Calculations on a (110) film of Sc2PtPd (about 9 Å thick) with HISS+SOC (remark: doubtful) yield a density of states within about 0.2 eV of the Fermi level of 0.427 states/eV per atom.